Calculated properties

formula & symmetry & functional & remark & formation energy [eV/atom] \\
\hline
ZnIn3AsTe4 & No. 1 & r2SCAN meta-GGA & - & -0.5 \\
MgLaAg2 & No. 166 & MACE-MPA-0 (machine-learned potential) & - & -0.3 \\
TiHfGa6 & P4/mmm & DFT (PBEsol) & - & -0.4 \\
Au2ZnIn2Se4S & No. 8 & PET-OMat-S (machine-learned potential) & - & -0.4 \\
Ag2ScGe & P4/mmm & DFT-LDA & - & -0.3 \\
Ni3PdSi8 & No. 221 & DFT (PBEsol) & - & -0.4 \\
MgHgGe2As3P & No. 1 & PET-OMAD-S+D3(BJ) (machine-learned potential) & - & -0.1 \\
Ag2ZnSnS3Se & No. 1 & WC & doubtful: it includes the strain energy of another functional's geometry & -0.4 \\
WTaRuNi & No. 47 & HSE06 hybrid DFT & - & -0.1 \\
B5N4Sb & No. 82 & PET-MAD-S 1.6+D3(BJ) (machine-learned potential) & - & -0.1 \\
CuPN2 & No. 122 & PET-OMAD-S (machine-learned potential) & - & -0.3 \\
ZrPdAgSn & No. 216 & MS2 & doubtful: it includes the strain energy of another functional's geometry & -0.5 \\
CdHgZn2S4 & No. 38 & DFT (PBEsol) & - & -0.6 \\
BaAgCl6 & No. 166 & DFT-LDA & doubtful: it includes the strain energy of another functional's geometry & -1.2 \\
TaRhCo & P63/mmc & RPA@r²SCAN & - & -0.3 \\
YNi3Zn2 & No. 65 & DFT-LDA & doubtful: it includes the strain energy of another functional's geometry & -0.4 \\